Simulation summary

r2SCAN+rVV10 gives HgNb4 in I4/mmm, No. 139 a formation enthalpy of 0.07 eV/atom.
r2SCAN gives Ge2O7Sc2 in P4_12_12, No. 92 a formation enthalpy of -2.75 eV/atom.
r2SCAN predicts that CNb2 in Pnma, No. 62 has a formation enthalpy of -0.59 eV/atom. In the lab, CNb2 (β) shows a formation enthalpy of -195 kJ/mol (298.15 K).
r2SCAN+rVV10 predicts that Ga2ILa2 in P6_3/mmc, No. 194 has a formation enthalpy of -1.11 eV/atom.